GGA-PBEsol run on TiAlO3 (R3c) finished: lowest optical phonon at the zone centre (negative if imaginary) = 204.8 cm⁻¹
GGA-PBE run on PtPdSi (F-43m, #216) finished: lowest optical phonon at the zone centre (negative if imaginary) = 171.9 cm⁻¹
GGA-PBEsol run on LuYOsAg (F-43m, #216) finished: lowest optical phonon at the zone centre (negative if imaginary) = 96.00 cm⁻¹
SevenNet-0 (machine-learned potential) run on NbSiC2 (P63mc, #186) (remark: doubtful: it relaxed to a cell whose proportions differ from the given one's by over 8%) finished: lowest optical phonon at the zone centre (negative if imaginary) = 85.53 cm⁻¹
MACE-MPA-0 (machine-learned potential) run on Co2Cu (P-3m1, #164) finished: lowest optical phonon at the zone centre (negative if imaginary) = 106.2 cm⁻¹
SevenNet-0 (machine-learned potential) run on ThRhAl (P-62m, #189) finished: lowest optical phonon at the zone centre (negative if imaginary) = 51.26 cm⁻¹
MACE-MPA-0 (machine-learned potential) run on In3NPAs (P3m1, #156) finished: lowest optical phonon at the zone centre (negative if imaginary) = 44.35 cm⁻¹
SevenNet-0 (machine-learned potential) run on Pd2Au3Ag (C2/m, #12) finished: lowest optical phonon at the zone centre (negative if imaginary) = 61.19 cm⁻¹
MACE-MPA-0 (machine-learned potential) run on Pb2SSe (P3m1) finished: lowest optical phonon at the zone centre (negative if imaginary) = 36.64 cm⁻¹
PET-OMAD-S (machine-learned potential) run on Si5CGe4 (R3m, #160) finished: lowest optical phonon at the zone centre (negative if imaginary) = 55.90 cm⁻¹
GGA-PBEsol run on YScInN3 (P3m1, #156) finished: lowest optical phonon at the zone centre (negative if imaginary) = 104.2 cm⁻¹, mean electronic relative permittivity = 9.394
GGA-PBEsol run on MgCoF4 (Cmmm, #65) finished: lowest optical phonon at the zone centre (negative if imaginary) = 78.79 cm⁻¹